Computed values

With r2SCAN+SOC, we obtain for Mo3N2 (space group R-3c) a near-Fermi-level density of states (DOS, window half-width ≈ 0.2 eV) of 0.554 states/eV per atom.
Calculations on the (101) surface of ScPt5Zn4 (space group P4/mmm) (11.4 Å thick) with r2SCAN meta-GGA yield a ⟨d_NN⟩ of 2.604 Å, a film thickness (nucleus to nucleus) of 11.60 Å and a minimum interatomic distance of 2.536 Å.
Calculations on a Pd-on-Pt substitution (PdPt) (next to 12 Pt) in MgPt7 (space group Fm-3m) (1-in-28 replacement) with DFT (PBEsol) yield a near-Fermi-level density of states (DOS, window half-width ≈ 0.4 eV) of 1.018 states/eV per atom.
Calculations on the (11-20) surface of Mg4RhAu2Ag (space group R-3m) (11.3 Å film) with DFT-LDA yield a vacuum work function of 4.08 eV.
Calculations on Hf11TiN16 (space group Pm) with DFT (PBEsol) yield a formation energy of -1.71 eV atom⁻¹.
With r2SCAN+rVV10, we obtain for a neutral native Zr interstitial (Zr_i) in Hf3ZrS4Se4 (space group P2/m) (24-atom supercell, referenced to the pure elements) (remark: doubtful: it includes the strain energy of another functional's geometry) a ΔE_f of -1.62 eV.
With HSE06 hybrid DFT, we obtain for Sb substituting for Se in a sheet of CrSeBr (1 in 12) (remark: doubtful) an EA of 5.50 eV.
With r2SCAN meta-GGA, we obtain for the (11-20) surface of KZnSb (space group P63/mmc) (9.0 Å thick) an IP of 4.05 eV.
Calculations on Fe3Al2 (space group Fdd2) with DFT-LDA (remark: doubtful: it includes the strain energy of another functional's geometry) yield a formation energy of -0.18 eV atom⁻¹.
Calculations on Tl2HgSe2 (space group Pbam) with DFT (PBEsol) yield an average volume per atom of 29.1 Å³ per atom.
With r2SCAN meta-GGA, we obtain for a Zn-on-In substitution (ZnIn) in wolframite InTaO4 (12.5% Zn-doped) a net magnetic moment of the simulation cell (spin only) of 0.997 μ_B and a maximum spin magnetic moment on a single atom of 0.123 μ_B.
With DFT (PBEsol), we obtain for Be2SnSiP4 (space group I-4) a C13 of 58.10 GPa, a C33 of 143.9 GPa, a C44 of 71.22 GPa, a VRH Poisson's ratio of 0.225, a longitudinal sound velocity v_l (polycrystalline) of 7.031 km s⁻¹ and a transverse elastic wave velocity in the polycrystal of 4.187 km s⁻¹.